Computed values

Crystal; Symmetry; Method; Remark; Highest phonon wavenumber at q = 0 (without LO–TO splitting) [cm-1]
Cu2LaSi; R-3m; HSE; without LO-TO splitting; 315